Computed values

Formula  Space group  Case  Functional  Remark  Result
polar orthorhombic (Pca21) HfO2 with Sn on 6.25% of the cation sites  -  (111) film at -2% biaxial strain, one quasi-random Hf30Sn2O64 cell  DFT-r2SCAN  not checked against measurements  lattice constant a 5.204 Å; lattice constant b 4.989 Å; lattice constant c 5.027 Å
reaction Ru(acac)2(CO)* → Ru(acac)(CO)* + acac* on Ru(10-11)  -  acac: acetylacetonate  r2SCAN+rVV10//rev-vdW-DF2  the same calculation in rev-vdW-DF2 missed its lab check; the barrier may be too low, as DFT didn't follow the whole path  activation barrier from the adsorbed reactant 0.63 eV
the gas-phase dissociation Hdmamp → (CH3)2NCH2C(CH3)2 + OH  -  parent molecule: 1-dimethylamino-2-methyl-2-propanol  r2SCAN-D4//ωB97X-D3(BJ)  not checked against measurements  bond dissociation energy at 0 K 3.71 eV
two-atom system of uncharged Au and Bi in free space  -  lowest-energy electronic state found  scalar-relativistic r2SCAN  -  energy of the next electron configuration found above the lowest (0.6 Å apart) 0.23 eV; energy of the next electron configuration found above the lowest (1.2 Å apart) 0.85 eV; energy of the next electron configuration found above the lowest (1.3 Å apart) 0.62 eV; energy of the next electron configuration found above the lowest (1.4 Å apart) 0.67 eV; energy of the next electron configuration found above the lowest (1.6 Å apart) 0.99 eV; energy of the next electron configuration found above the lowest (1.8 Å apart) 0.98 eV
overall ALD reaction Mo(CO)6(g) + 3 H2O2(g) → Mo(s) + 3 CO2(g) + 3 CO(g) + 3 H2O(g)  -  -  rev-vdW-DF2  this method missed its lab check, putting depositions too far uphill  electronic reaction energy -7.55 eV; reaction free energy with each gas at 1 bar (200 °C) -10.85 eV; reaction free energy with each gas at 1 bar (300 °C) -11.50 eV; reaction free energy with each gas at 1 bar (400 °C) -12.13 eV
B-substituted wurtzite GaN (4.17% cation-site substitution)  -  (0001) film, 0% biaxial strain, one Ga<sub>46</sub>B<sub>2</sub>N<sub>48</sub> SQS, lowest-barrier unconstrained switching path found, 48 f.u.  DFT-PBEsol  not checked against measurements  switching barrier 108.4 meV per formula unit
gas-phase reaction In(SiMe3)Cl2 → InCl2 + SiMe3  -  -  r2SCAN-D4//PBE0-D3(BJ)  not checked against measurements  bond dissociation enthalpy at 298 K 253.8 kJ/mol
*CH<sub>3</sub>Cl → *CH<sub>3</sub> + *Cl on the Co/Si-terminated CoSi<sub>2</sub>(110) facet  -  -  harmonic transition-state theory on rev-vdW-DF2  this method missed its lab check on barriers  log10 of the forward rate constant in s⁻¹ (200 °C) 2.2; log10 of the forward rate constant in s⁻¹ (300 °C) 4.1; log10 of the forward rate constant in s⁻¹ (400 °C) 5.5; log10 of the backward rate constant in s⁻¹ (300 °C, per site at unit coverages) -6.1; log10 of the reaction probability per collision from the gas (300 °C) -6.7
second transition state in the aqueous cleavage of the Si-N bond of SiH-NH at a corner of the cage Si4(NH)6, whose other corners bear H (a cluster model of silicon nitride) by HF with H3O⁺  -  3 further explicit waters, etchant at 1 mol/L, its parts already together, associative path; at this point: Si-N breaks  B3LYP-D4/C-PCM  -  Si-N distance (bond to the leaving group) 2.464 Å; magnitude of the imaginary frequency 109 cm-1
a shorted capacitor of tetragonal (P4mm) PbTiO3 (001) between V(001) electrodes  -  17 cation planes thick, ending in TiO2, bcc V strained to fit the film, abrupt single-domain model  r2SCAN+rVV10  not checked against measurements  lower principal strain of the electrode to fit the film (positive if tensile) -7.9 %; higher principal strain of the electrode to fit the film (positive if tensile) -7.9 %
ZrSiO<sub>4</sub>  I4<sub>1</sub>/amd  v<sub>Si</sub> center, charge -1, spin 1/2, about C1 symmetry, nucleus: Zr with 8 O at 2.10 to 2.28 Å, 3.1 Å from the atom with the most spin  PBEsol on HSE06 geometries  the state is in doubt; the isotropic part lacks core polarization  axial ⁹¹Zr hyperfine coupling b (A∥ = a + 2b) -0.73 MHz
dipolar dissociation (DD) channel e⁻ + ICl<sub>2</sub> → Cl⁻ + [ICl]⁺ + e⁻ (gas phase)  -  -  PBE0-D3(BJ)//ωB97X-D3(BJ)  not checked against measurements  thermochemical threshold energy at 0 K 7.47 eV
gas-phase dissociative ionization e⁻ + HiPr-fmd → iPr-fmd + H⁺ + 2 e⁻  -  parent molecule: N,N'-diisopropylformamidine  ωB97M-V//ωB97X-D3(BJ)  -  thermochemical threshold energy at 0 K 17.53 eV
AlCl3 adsorbed on β-Si3N4(10-10) with 4.5 NH2 and 4.5 NH per nm²  -  coverage 0.76 per nm², intact  ωB97M-V//r2SCAN+rVV10  not checked against measurements  adsorption energy (against half a free Al2Cl6 molecule) -2.07 eV
oxygen vacancy with incorporated nitrogen near the interface between amorphous HfO<sub>2</sub> and the amorphous In<sub>2</sub>O<sub>3</sub> beneath it  -  in the amorphous HfO<sub>2</sub>, 5.4 Å away from interface 1  DFT-r2SCAN  one site in one model; not checked against measurements  binding energy (positive if bound) relative to a free N atom (charge 0 before and after) 5.72 eV
hexagonal La<sub>2</sub>O<sub>3</sub>  -  v<sub>O</sub> center, O site with 4 La ligands, mean bond length 2.39 Å, net spin moment 0 μB when the charge is +2 and 1 μB when it is +1, metastable geometry at charge +1  HISS  the host also self-traps holes; such values missed their lab check  emission width at 0 K (hole capture at charge +1) 0.45 eV
HfO<sub>2</sub>(-111) (monoclinic, hydroxylated, terminal OH 2.3/nm², bridging OH 2.3/nm²)  -  band of the bend of OH bonded to two Hf (the 3rd highest in wavenumber of 5 such; one mode per cell) at the reacting site before the step O-H* + O-HfCl3* → (O)2HfCl2* + HCl (earlier: HfCl4 binds at O-H and loses Cl as HCl), cell covering 1.3 square nanometres  DFT-PBEsol  not checked against measurements  infrared intensity (per cell, field normal to the surface) 67 km/mol
Br-terminated Si(100)-(2×1), one Br per dimer atom  -  etch step (*Si)SiBr3 → *SiBr + SiBr2(g) (SiBr2 leaving; once the site has reacted with 2 HBr), simulation cell with a 1.18 nm² cross-section parallel to the surface  HSE06-D3(BJ)//r2SCAN+rVV10 with a CCSD(T) cluster correction  r2SCAN+rVV10 missed its lab check on barriers; includes the strain of a crowded layer  activation barrier 1.46 eV; reverse barrier (from the adsorbed products) 1.29 eV
CuAl<sub>2</sub>  I4/mcm  vacancy-assisted manganese migration, substitutional on the Al site, paired with an Al vacancy, chemical potentials limited by the elemental phases or spontaneous vacancy formation, competing compounds neglected  DFT-r2SCAN  this method missed its lab check; an upper bound; diffusion in real samples may be far faster  activation energy of diffusion with equilibrium vacancies (Cu-rich) 1.66 eV; activation energy of diffusion with equilibrium vacancies (Al-rich) 1.90 eV
gas-phase reaction Mg(OMe)2 → Mg(OMe) + OMe  -  -  PBE0-D3(BJ)  not checked against measurements  bond dissociation enthalpy at 298 K 360.8 kJ/mol; reaction entropy at 298 K and 1 bar 150 J/(mol K)
LaGa<sub>2</sub>  P6/mmm  DFT-r2SCAN optimised crystal structure  r2SCAN + Boltzmann transport with a constant mean free path  not checked against measurements; the lattice has imaginary phonons at 295 K in one or more functionals  transverse orbital magnetoresistance Δρ/ρ (averaged over three axes, with field times mean free path at 100 T nm) 0.66 %; transverse orbital magnetoresistance Δρ/ρ (averaged over three axes, with field times mean free path at 1000 T nm) 25 %; longitudinal orbital magnetoresistance Δρ/ρ (averaged over three axes, with field times mean free path at 100 T nm) 0.22 %; longitudinal orbital magnetoresistance Δρ/ρ (averaged over three axes, with field times mean free path at 1000 T nm) 12 %
monoclinic ZrO<sub>2</sub>, space group P21/c, doped with lead (6.25% of cation sites) and containing 3.12% compensating oxygen vacancies  -  fully relaxed Zr<sub>30</sub>Pb<sub>2</sub>O<sub>62</sub> supercell, one special quasi-random structure  r2SCAN+rVV10  not checked against measurements  mean optical permittivity 5.02
Be-substituted wurtzite ZnO (41.7% cation-site substitution)  -  stress-free, Zn<sub>28</sub>Be<sub>20</sub>O<sub>48</sub> SQS supercell, one configuration, monodomain  r2SCAN+rVV10  this method missed its lab check  piezoelectric constant d33 5.6 pm/V; piezoelectric constant d31 -3.0 pm/V; piezoelectric constant d15 -6.0 pm/V; piezoelectric constant d33,f of a clamped film (along c) 3.06 pm/V
ZrO<sub>2</sub> (polar orthorhombic Pca2₁) doped with Ba on 9.38% of the cation sublattice and charge-balanced by vacancies on 4.69% of O sites  -  fully relaxed Zr<sub>29</sub>Ba<sub>3</sub>O<sub>61</sub> supercell, one special quasi-random structure  DFT-r2SCAN  not checked against measurements; the polar phase is strongly distorted  mean optical permittivity 4.87